DFT results

Within PBEsol+D3, LiH3SO (C2/m) (remark: doubtful: it includes the strain energy of another functional's geometry) is found to have an enthalpy of mixing ΔH_mix from the C2/m end members LiH3O2 and LiH3S2 of 74.56 meV per atom. Li2H6SO3 (Amm2) was studied in r²SCAN+D3(BJ) (remark: doubtful: the cell and its end members may not have kept one structure), where its enthalpy of mixing ΔH_mix from the C2/m end members LiH3O2 and LiH3S2 equals 13.93 meV per atom.